First-principles data

compound & case & theory & remark & result \\
\hline
CH2CHCCH(ads) → CH2CHCC(ads) + H(ads) on the Mo(110) surface & - & RPBE//rev-vdW-DF2 & not checked against measurements & reaction energy for separately adsorbed reactants and products 0.04 eV \\
bare TiN(100) & reaction MoO2Cl2 → MoO2Cl* + Cl* at a full inhibitor layer of acetylacetone (enol) (bound by Hacac → C5H7O2* + ½ H2; 3.4 per nm²), less one molecule per cell,, 1.78 nm² cell & rev-vdW-DF2//r2SCAN+rVV10 & not checked against measurements & reaction energy with the products still adsorbed, referenced to the separated reactants -2.82 eV \\